| Compound | Space group | Case | Method | Remark | ⁶⁷Zn A-tensor principal value closest to zero [MHz] | Zinc-67 hyperfine interaction along the principal axis of intermediate coupling strength [MHz] | ⁶⁷Zn A-tensor principal value (largest by magnitude) [MHz] |
|---|---|---|---|---|---|---|---|
| zincite (ZnO) | - | Li_Zn-Na_Zn associate, charge -1, spin 1/2, about C1 symmetry, nucleus: Zn with 4 O at 1.95 to 1.99 Å, 4.7 Å from the atom with the most spin | HSE06 hybrid DFT | the isotropic part lacks core polarization | -0.61 | -2.78 | -3.07 |
| cubic GaP | - | Zn_Ga-Zn_Ga associate, charge -1, spin 1/2, about C2v symmetry, nucleus: Zn with 4 P at 2.35 to 2.39 Å, part of the defect, 2.39 Å from the atom with the most spin, mean of 2 alike | HSE06 hybrid DFT | probably depends on the cell's size; the isotropic part lacks core polarization | -8.56 | -18.1 | -21.1 |
| tetragonal SrTiO3 | I4/mcm | Zn on Ti's site, charge -1, spin 1/2, about C1 symmetry, nucleus: Zn with 6 O at 2.04 to 2.15 Å, part of the defect, 2.15 Å from the atom with the most spin | HSE06 hybrid DFT | this charge is never the stable one; some of the distortion may be the host's own; the isotropic part lacks core polarization | -3.79 | -12.0 | -12.4 |
| InGaZnO4 | P2/m | Zn on Ga's site next to a vacancy of O, Ga and Zn ordered in rows, charge 0, spin 1/2, on the O site with 2 Ga and 2 Zn at a mean 1.99 Å, about Cs symmetry, nucleus: Zn with 4 O at 1.97 to 2.21 Å, with the most spin, mean of 2 alike | HSE06 hybrid DFT | this charge is never the stable one; the isotropic part lacks core polarization | 171 | 173 | 192 |
| monoclinic Ga2O3 | - | Fe_Ga-Zn_Ga associate, charge +2, spin 3, on the Ga site with 4 O at a mean 1.84 Å and the Ga site with 6 O at a mean 2.00 Å, about C1 symmetry, nucleus: Zn with 4 O at 1.89 to 2.00 Å, part of the defect, 3.3 Å from the atom with the most spin | HSE06 hybrid DFT | the ground state is unsure; the isotropic part lacks core polarization | -1.29 | -2.14 | -2.46 |